r2SCAN predicts that Hf$_{5}$Fe$_{4}$Ru [P4/mmm] has an ω$_{p}$ of 3.24 eV, a r.m.s. Fermi speed of 5.00 ×10⁵ m/s, an electrical resistivity times electron MFP of 25.0 ×10⁻¹⁶ Ω m², a minimum plasma energy ħω_p of 2.34 eV, a largest principal plasma frequency of 3.60 eV and a product of resistivity and electron mean free path along the most favourable axis of 20.2 ×10⁻¹⁶ Ω m².
r2SCAN+rVV10 predicts that BaAgAs$_{2}$ [Cmcm] has an ω$_{p}$ of 4.93 eV, a r.m.s. Fermi speed of 8.58 ×10⁵ m/s, an electrical resistivity times electron MFP of 18.8 ×10⁻¹⁶ Ω m², a minimum plasma energy ħω_p of 1.16 eV, a largest principal plasma frequency of 6.77 eV and a product of resistivity and electron mean free path along the most favourable axis of 10.6 ×10⁻¹⁶ Ω m².
r2SCAN predicts that AgMn$_{3}$Cr$_{8}$S$_{16}$ [R3m] has an ω$_{p}$ of 0.95 eV, a r.m.s. Fermi speed of 1.56 ×10⁵ m/s, an electrical resistivity times electron MFP of 89.4 ×10⁻¹⁶ Ω m², a minimum plasma energy ħω_p of 0.70 eV, a largest principal plasma frequency of 1.05 eV and a product of resistivity and electron mean free path along the most favourable axis of 74.2 ×10⁻¹⁶ Ω m².
r2SCAN gives La$_{3}$Mg$_{3}$IrPt$_{2}$ [P-62m] an ω$_{p}$ of 3.00 eV, a r.m.s. Fermi speed of 3.52 ×10⁵ m/s, an electrical resistivity times electron MFP of 20.4 ×10⁻¹⁶ Ω m², a minimum plasma energy ħω_p of 2.72 eV, a largest principal plasma frequency of 3.50 eV and a product of resistivity and electron mean free path along the most favourable axis of 14.7 ×10⁻¹⁶ Ω m².
r2SCAN predicts that Ca$_{8}$Rh$_{2}$Ag [Cm] has an ω$_{p}$ of 2.34 eV, a r.m.s. Fermi speed of 3.34 ×10⁵ m/s, an electrical resistivity times electron MFP of 32.1 ×10⁻¹⁶ Ω m², a minimum plasma energy ħω_p of 2.21 eV, a largest principal plasma frequency of 2.55 eV and a product of resistivity and electron mean free path along the most favourable axis of 26.5 ×10⁻¹⁶ Ω m².
r2SCAN gives MgVRuRh [F-43m] an ω$_{p}$ of 1.49 eV, a r.m.s. Fermi speed of 4.15 ×10⁵ m/s and an electrical resistivity times electron MFP of 103 ×10⁻¹⁶ Ω m².
r2SCAN predicts that ScRh$_{3}$Al$_{2}$ [P-3m1] has an ω$_{p}$ of 3.01 eV, a r.m.s. Fermi speed of 5.42 ×10⁵ m/s, an electrical resistivity times electron MFP of 31.8 ×10⁻¹⁶ Ω m², a minimum plasma energy ħω_p of 2.45 eV, a largest principal plasma frequency of 3.25 eV and a product of resistivity and electron mean free path along the most favourable axis of 28.3 ×10⁻¹⁶ Ω m².
r2SCAN predicts that CoIr [Pmmn] has an ω$_{p}$ of 4.90 eV, a r.m.s. Fermi speed of 3.31 ×10⁵ m/s, an electrical resistivity times electron MFP of 7.61 ×10⁻¹⁶ Ω m², a minimum plasma energy ħω_p of 3.94 eV, a largest principal plasma frequency of 5.96 eV and a product of resistivity and electron mean free path along the most favourable axis of 5.48 ×10⁻¹⁶ Ω m².
r2SCAN gives Ti$_{12}$Sb$_{3}$Te [Pmmm] an ω$_{p}$ of 2.57 eV, a r.m.s. Fermi speed of 2.49 ×10⁵ m/s, an electrical resistivity times electron MFP of 20.4 ×10⁻¹⁶ Ω m², a minimum plasma energy ħω_p of 2.55 eV, a largest principal plasma frequency of 2.59 eV and a product of resistivity and electron mean free path along the most favourable axis of 20.1 ×10⁻¹⁶ Ω m².
r2SCAN predicts that Ti2Co4GaGe [R-3m] has an ω$_{p}$ of 2.72 eV, a r.m.s. Fermi speed of 3.20 ×10⁵ m/s, an electrical resistivity times electron MFP of 23.5 ×10⁻¹⁶ Ω m², a minimum plasma energy ħω_p of 2.72 eV, a largest principal plasma frequency of 2.73 eV and a product of resistivity and electron mean free path along the most favourable axis of 23.2 ×10⁻¹⁶ Ω m².
r2SCAN predicts that La3YAu2 [Pmc21] has an ω$_{p}$ of 2.58 eV, a r.m.s. Fermi speed of 3.01 ×10⁵ m/s, an electrical resistivity times electron MFP of 23.2 ×10⁻¹⁶ Ω m², a minimum plasma energy ħω_p of 1.92 eV, a largest principal plasma frequency of 2.94 eV and a product of resistivity and electron mean free path along the most favourable axis of 18.7 ×10⁻¹⁶ Ω m².
r2SCAN predicts that Nb4GaB2P [P-6m2] has an ω$_{p}$ of 2.12 eV, a r.m.s. Fermi speed of 3.43 ×10⁵ m/s, an electrical resistivity times electron MFP of 44.8 ×10⁻¹⁶ Ω m², a minimum plasma energy ħω_p of 1.99 eV, a largest principal plasma frequency of 2.35 eV and a product of resistivity and electron mean free path along the most favourable axis of 40.9 ×10⁻¹⁶ Ω m².